Mg₃La₄Sc, (110)-oriented slab, roughly 11 angstroms thick by rVV10 => WF 3.21 eV
VSnS₃Te [P3m1, No. 156], neutral S monovacancy (site 1 of 3), 24-atom supercell by LDA (remark: doubtful: the cell, or its vacuum, may be too small for this result) => mean density of states in a window of roughly ±0.4 eV centred on EF 0.511 states/eV per atom, degree of spin polarisation around EF 20.31 %, total spin magnetic moment of the cell 2.641 μ_B, max. atomic spin moment ms 1.308 μ_B
Cs₂SrMgBr₆ [Fm-3m, No. 225], La replacing Sr, 25% La doping by r2SCAN+D3(BJ) => total spin magnetic moment of the cell 0.979 μ_B, max. atomic spin moment ms 0.448 μ_B
NbNiGe [Pnma, No. 62] by r2SCAN-L (remark: doubtful: it includes the strain energy of another functional's geometry) => formation energy from the elements -0.47 eV/atom
Li₄Tl₂ICl₅ [I-42m, No. 121] by r2SCAN => isotropic shear modulus μ (Hill approximation) 8.85 GPa, E_Hill 23.53 GPa, excess enthalpy over a mechanical mixture of P-4m2 Li₂TlI₃ and P-4m2 Li₂TlCl₃ 28.89 meV per atom, ν_VRH 0.329, polycrystalline longitudinal sound velocity 2.914 km s⁻¹, transverse acoustic velocity vT in polycrystalline form 1.471 km s⁻¹
CrPO5 [P4/n], sheet, 2 layers by LDA => electron affinity χ 6.08 eV
LuRhSn [P31m, No. 157], Ag replacing Rh (next to 6 Lu and 3 Sn), substitution level 1/9 by r2SCAN+SOC => mean density of states in a window of roughly ±0.4 eV centred on EF 0.437 states/eV per atom
In₃AlAs₄ [I-42m, No. 121], Te replacing As, substitution level 1/16 by r2SCAN+D3(BJ)-ATM => energy of substitution 0.92 eV